Simulation summary

crystal & space group & theory & remark & formation energy [eV/atom] \\
\hline
rhombohedral FePSe3 & R-3, #148 & r2SCAN+rVV10 & doubtful: it relaxed to a cell whose proportions differ from the given one's by over 8% & -0.2 \\